Simulation summary

r2SCAN predicts that GeBi3GaTe7 (P3m1) has a D(E) averaged from about 0.4 eV below to about 0.4 eV above E_F of 0.228 states/eV per atom.

RPBE predicts that AuCuMn2Sb2 (Cm) (+1% uniaxial strain along [001]) has a D(E) averaged from about 0.4 eV below to about 0.4 eV above E_F of 0.269 states/eV per atom and a maximum site-projected spin moment of 4.391 μ_B.

LDA gives TiV4Si3 (I4/mcm) (+3% equibiaxial strain in (001)) (remark: doubtful: the average over energy may be far from the value at the Fermi level itself, and can even change the other way) a D(E) averaged from about 0.4 eV below to about 0.4 eV above E_F of 0.853 states/eV per atom.

rev-vdW-DF2 gives NbSi6C5Ge2 (R3m) a D(E) averaged from about 0.4 eV below to about 0.4 eV above E_F of 0.313 states/eV per atom.

AM05 gives Ru5Rh (P-3m1) (+1.2% equibiaxial strain in (0001)) a D(E) averaged from about 0.4 eV below to about 0.4 eV above E_F of 0.905 states/eV per atom, a strain-induced change in total energy of 8.448 meV atom⁻¹ and an average in-plane normal stress (+ tensile, − compressive) of 7.983 GPa.

PBEsol gives InBiGaAlSb4 (Aem2) a D(E) averaged from about 0.4 eV below to about 0.4 eV above E_F of 0.265 states/eV per atom and a configurational energy (I-4 ordering taken as zero) of -0.505 meV atom⁻¹.

PBE+D3(BJ) predicts that TaWMo2Se8 (Pmm2) (remark: doubtful) has a D(E) averaged from about 0.4 eV below to about 0.4 eV above E_F of 0.273 states/eV per atom.

BLYP predicts that cubic BaFeO3 (nonmagnetic calculation) (remark: doubtful) has a D(E) averaged from about 0.4 eV below to about 0.4 eV above E_F of 1.309 states/eV per atom.

r2SCAN+rVV10 predicts that Ti2WMoS8 (P3m1) has a D(E) averaged from about 0.4 eV below to about 0.4 eV above E_F of 0.151 states/eV per atom.

SCAN gives ScTaInC (P-6m2) (ordered, space group P-6m2, 0% unlike pairs) a D(E) averaged from about 0.4 eV below to about 0.4 eV above E_F of 0.399 states/eV per atom.

WC gives alpha-Ti3C2Al a D(E) averaged from about 0.4 eV below to about 0.4 eV above E_F of 0.330 states/eV per atom.

PBE gives Nb2TiCrN4 (P2/m) (constrained to the Hf2TiCrN4 lattice) a D(E) averaged from about 0.4 eV below to about 0.4 eV above E_F of 0.573 states/eV per atom and a maximum site-projected spin moment of 2.084 μ_B.

MS2 predicts that Ti3Ta3Al2C4 (P-3m1) has a D(E) averaged from about 0.4 eV below to about 0.4 eV above E_F of 0.277 states/eV per atom.

revPBE gives CrN (chromium nitride) (I4/mmm) ([110] axis strained uniaxially by -1.6%) a D(E) averaged from about 0.4 eV below to about 0.4 eV above E_F of 0.479 states/eV per atom and a maximum site-projected spin moment of 2.409 μ_B. When unstrained CrN (orthorhombic, Pnma) is measured, the ordered moment is 2.4 μB (for Cr).

PBE+D3(BJ) predicts that WVS4 (P-3m1) (+1% equibiaxial strain in (0001)) has a D(E) averaged from about 0.4 eV below to about 0.4 eV above E_F of 0.273 states/eV per atom, a near-E_F spin polarization of -21.39 %, a maximum site-projected spin moment of 0.735 μ_B, a strain-induced change in total energy of 2.562 meV atom⁻¹ and an average in-plane normal stress (+ tensile, − compressive) of 2.584 GPa.

PBE gives ReBiO4 (Cmcm) (-3% [001] uniaxial strain, lateral dimensions fixed) a D(E) averaged from about 0.4 eV below to about 0.4 eV above E_F of 0.224 states/eV per atom.